DFT results

| Compound | Theory | Atomic charge of Co in the first reactant from Hirshfeld population analysis [e] | Length of the carbon–iodine bond that reacts in the second reactant [angstrom] | Mayer bond order of the reacting C-I bond in the second reactant | Reaction-site C charge in the second reactant from Hirshfeld population analysis [e] |
|---|---|---|---|---|---|
| the gas-phase oxidative addition Co(CH2CHCH2)(CO)2 + CH3CH2I → Co(CH2CHCH2)(C2H5)I(CO)2 | ωB97X-D3(BJ) | -0.01 | 2.13 | 1.03 | -0.08 |